Simulation summary

amorphous indium gallium zinc oxide with an atomic ratio of In:Ga:Zn = 1:3:6, O atom (bonded to 4 Zn; 2.60 Å from the defect) at interstitial H (charge -1; as H on metal; nearest metals Zn at 1.7 Å, Ga at 1.9 Å, Zn at 2.1 Å, Ga at 2.4 Å and Zn at 2.9 Å) by r²SCAN (remark: such values missed their lab check; a learned potential made the glass; usually not the lowest form at this charge) => quadrupole coupling C_Q of ¹⁷O 1.43 MHz, field-gradient asymmetry η 0.58
amorphous In-Ga-Zn oxide (In:Ga:Zn = 2:3:1), O atom (bonded to 2 In and 2 Ga; 3.72 Å from the defect) at an O vacancy (charge 0; the missing O was bonded to 1 In and 2 Ga; nearest metals Ga at 1.6 Å, Ga at 1.6 Å, In at 2.3 Å, Ga at 3.5 Å and Ga at 3.8 Å) by r²SCAN (remark: such values missed their lab check; a learned potential made the glass) => quadrupole coupling C_Q of ¹⁷O 2.69 MHz, field-gradient asymmetry η 0.74
amorphous In-Ga-Zn oxide (In:Ga:Zn = 3:2:1), O atom (bonded to 2 In, 1 Ga and 1 Zn; to 2 In and 1 Ga without the defect; 3.01 Å from the defect) at an O vacancy holding one H (charge +1; as H on metal; the missing O was bonded to 1 In, 1 Ga and 1 Zn; nearest metals Ga at 1.8 Å, In at 2.1 Å, Zn at 2.3 Å, Ga at 3.1 Å and In at 3.7 Å) by HSE06 on r²SCAN geometries (remark: such values missed their lab check; a learned potential made the glass; the sign means little, as η is near 1) => quadrupole coupling C_Q of ¹⁷O 3.07 MHz
amorphous In-Ga mixed oxide with a molar In-to-Ga ratio of 2:1, O atom (neighbours Ga at 1.93 Å (which has 5 O), In at 2.13 Å (5 O), In at 2.14 Å (5 O); 2.8 Å from the defect) at an O vacancy (charge 0; the missing O was bonded to 2 In and 1 Ga; nearest metals Ga at 1.7 Å, In at 1.9 Å, In at 2.4 Å, In at 3.0 Å and Ga at 3.1 Å) by LAK on r²SCAN geometries (remark: such values missed their lab check; a learned potential made the glass) => quadrupole coupling C_Q of ¹⁷O 3.91 MHz, field-gradient asymmetry η 0.25
amorphous Ga-Zn oxide (Ga:Zn = 2:1), O atom (bonded to 1 Ga and 3 Zn; to 2 Ga and 3 Zn without the defect; 2.33 Å from the defect) at an O vacancy holding one H (charge +1; as H on metal; the missing O was bonded to 2 Ga and 2 Zn; nearest metals Zn at 1.9 Å, Ga at 1.9 Å, Zn at 2.4 Å, Ga at 2.4 Å and Zn at 3.4 Å) by LAK on r²SCAN geometries (remark: such values missed their lab check; a learned potential made the glass) => quadrupole coupling C_Q of ¹⁷O -3.12 MHz
Ga2O3 (amorphous), O atom (bonded to 4 Ga at 1.84 to 2.10 Å), quenched structure 6, no defects by HSE06 on r²SCAN geometries (remark: such values missed their lab check; a learned potential made the glass) => quadrupole coupling C_Q of ¹⁷O -3.04 MHz
amorphous indium gallium zinc oxide with an atomic ratio of In:Ga:Zn = 1:4:1, O atom (bonded to 3 Ga; 3.59 Å from the defect) at an O vacancy holding one H (charge +1; as H on metal; the missing O was bonded to 1 In, 1 Ga and 1 Zn; nearest metals Ga at 2.1 Å, Zn at 2.1 Å, In at 2.7 Å, Ga at 2.7 Å and Zn at 3.1 Å) by r²SCAN (remark: such values missed their lab check; a learned potential made the glass) => quadrupole coupling C_Q of ¹⁷O 4.49 MHz, field-gradient asymmetry η 0.68
amorphous In-Zn mixed oxide with a molar In-to-Zn ratio of 1:2, O atom (bonded to 3 In and 1 Zn at 2.02 to 2.30 Å), quenched structure 3, no defects by HSE06 on r²SCAN geometries (remark: such values missed their lab check; a learned potential made the glass) => quadrupole coupling C_Q of ¹⁷O 3.13 MHz
amorphous In-Ga mixed oxide with a molar In-to-Ga ratio of 1:5, O atom (bonded to 3 Ga; 3.65 Å from the defect) at an O vacancy (charge +2; the missing O was bonded to 1 In and 2 Ga; nearest metals Ga at 2.1 Å, Ga at 2.3 Å, In at 2.4 Å, Ga at 3.1 Å and Ga at 3.2 Å) by HSE06 on r²SCAN geometries (remark: such values missed their lab check; a learned potential made the glass; includes a lasting rearrangement of the glass) => quadrupole coupling C_Q of ¹⁷O 6.62 MHz
amorphous In-Ga oxide (In:Ga = 1:2), O atom (bonded to 3 In; 3.43 Å from the defect) at an O vacancy (charge 0; the missing O was bonded to 2 Ga; nearest metals Ga at 1.6 Å, Ga at 1.7 Å, Ga at 2.6 Å, In at 3.3 Å and In at 3.5 Å) by HSE06 on r²SCAN geometries (remark: such values missed their lab check; a learned potential made the glass) => quadrupole coupling C_Q of ¹⁷O 5.03 MHz
amorphous Ga-Zn mixed oxide with a molar Ga-to-Zn ratio of 1:1, O atom (bonded to 2 Ga and 1 Zn; 3.86 Å from the defect) at interstitial H (charge +1; as a hydroxyl; nearest metals Zn at 2.3 Å, Zn at 2.4 Å, Zn at 2.4 Å, Zn at 2.6 Å and Ga at 3.6 Å) by HSE06 on r²SCAN geometries (remark: such values missed their lab check; a learned potential made the glass) => quadrupole coupling C_Q of ¹⁷O 5.93 MHz
amorphous In-Ga mixed oxide with a molar In-to-Ga ratio of 1:1, O atom (bonded to 1 In and 2 Ga; to 2 In and 2 Ga without the defect; 3.32 Å from the defect) at interstitial H (charge -1; as a hydroxyl; nearest metals In at 2.4 Å, Ga at 2.4 Å, Ga at 2.5 Å, Ga at 2.8 Å and Ga at 3.1 Å) by r²SCAN (remark: such values missed their lab check; a learned potential made the glass; it may ionize in a larger cell; metals trap two of the electrons, and in HSE06 such forms are almost never as stable as charge +1) => quadrupole coupling C_Q of ¹⁷O 4.12 MHz, field-gradient asymmetry η 0.53